Q: What does rSCAN give for monoclinic Cs₂SbTl in P2₁/m, No. 11 (remark: doubtful: it includes the strain energy of another functional's geometry)?
A: The formation energy from the elements is -0.4 eV/atom.